Simulation summary

P-type transport in orthorhombic perovskite barium lead oxide was studied in HSE06+SOC, where its absolute Seebeck coefficient S(T = 300 K) at doping level N = 1e+18 cm⁻³ equals 616 μV K⁻¹, its absolute Seebeck coefficient S(T = 300 K) at doping level N = 1e+19 cm⁻³ equals 419 μV K⁻¹, its absolute Seebeck coefficient S(T = 300 K) at doping level N = 1e+20 cm⁻³ equals 230 μV K⁻¹ and its absolute Seebeck coefficient S(T = 300 K) at doping level N = 1e+21 cm⁻³ equals 78 μV K⁻¹.
Sn(NH2)2F2 (C2/m) (at 300 K) was studied in r2SCAN+rVV10, where its median heat-carrier speed in the least thermally conductive direction equals 1.3 km s⁻¹.
Within r2SCAN shifted to the HSE06 gap, orthorhombic dicalcium cuprate (#71) is found to have a V_d of 12.
Nb_Te in monoclinic tellurium(IV) oxide (#15) was studied in r2SCAN+rVV10 with HSE06 band edges (remark: further charges may be stable), where its ZPL for capture of a valence-band hole (initial charge state 0) equals 1.94 eV and its relaxation energy E_rel (hole capture, initial charge 0) equals 1.60 eV.
monoclinic VAuGa (#11) was studied in r²SCAN, where its modulus of the gold nuclear quadrupole coupling e²Qq/h equals 248 MHz and its highest Au NQR frequency equals 126 MHz.
Within r²SCAN, orthorhombic ordered Hg0.5Zn0.5S (#31) is found to have a Hg-site V_zz of -4.42 ×10²¹ V/m², a Hg-site field-gradient asymmetry parameter of 0.89, a modulus of the mercury nuclear quadrupole coupling e²Qq/h of 41.4 MHz and a highest Hg NQR frequency of 23.3 MHz.
Within r2SCAN+rVV10, 197Au Mössbauer spectroscopy of triclinic Na2BiAuCl6 (#1) is found to have a QS(Au) of -3.73 mm/s, an Au-site V_zz of -34.8 ×10²¹ V/m² and an Au-site field-gradient asymmetry parameter of 0.24.
P-type transport in tetragonal Rb2KInF6 was studied in HSE06+SOC (remark: The holes are so heavy that they may hop rather than move in bands, which the calculation assumes), where its absolute Seebeck coefficient S(T = 600 K) at doping level N = 1e+18 cm⁻³ equals 861 μV K⁻¹, its absolute Seebeck coefficient S(T = 600 K) at doping level N = 1e+19 cm⁻³ equals 663 μV K⁻¹, its absolute Seebeck coefficient S(T = 600 K) at doping level N = 1e+20 cm⁻³ equals 464 μV K⁻¹ and its absolute Seebeck coefficient S(T = 600 K) at doping level N = 1e+21 cm⁻³ equals 264 μV K⁻¹.
Within r²SCAN, WFe2Ir (P4/mmm) is found to have a modulus of the iridium nuclear quadrupole coupling e²Qq/h of 218 MHz and a highest Ir NQR frequency of 109 MHz.
Within r2SCAN+rVV10, KAu2AsS4 (I222) is found to have a modulus of the gold nuclear quadrupole coupling e²Qq/h of 613 MHz and a highest Au NQR frequency of 308 MHz.
orthorhombic In2Ga3As3S3 (#25) was studied in r2SCAN+rVV10, where its rms vibrational amplitude of indium along a single axis at T = 0 K equals 0.043 Å, its rms vibrational amplitude of gallium along a single axis at T = 0 K equals 0.044 Å, its rms vibrational amplitude of arsenic along a single axis at T = 0 K equals 0.041 Å and its rms vibrational amplitude of sulfur along a single axis at T = 0 K equals 0.058 Å.
Electron carriers in tetragonal CuBe2GaS4 (#121) was studied in HSE06+SOC, where its absolute Seebeck coefficient S(T = 600 K) at doping level N = 1e+18 cm⁻³ equals -620 μV K⁻¹, its absolute Seebeck coefficient S(T = 600 K) at doping level N = 1e+19 cm⁻³ equals -422 μV K⁻¹, its absolute Seebeck coefficient S(T = 600 K) at doping level N = 1e+20 cm⁻³ equals -233 μV K⁻¹ and its absolute Seebeck coefficient S(T = 600 K) at doping level N = 1e+21 cm⁻³ equals -86 μV K⁻¹.